DFT results

| Formula | System | Method | Isotropic component of the ¹H hyperfine tensor [MHz] | T(¹H) (A∥ = A$_{iso}$ + 2T) [MHz] | Voronoi spin population of the atom [electrons] | N$_s$↑ − N$_s$↓ in the atom's PAW sphere [electrons] | Integrated p spin density inside the atomic PAW sphere [electrons] |
|---|---|---|---|---|---|---|---|
| baddeleyite-type hafnia | W–H defect pair ($\mathrm{W_{Hf}}$–$\mathrm{H_{i}}$), charge -1, spin 1, about C1 symmetry, nucleus: H with 1 W at 1.64 Å, part of the defect, 1.64 Å from the atom with the most spin | HSE06 | -45.0 | 11.1 | 0.073 | -0.022 | 0.004 |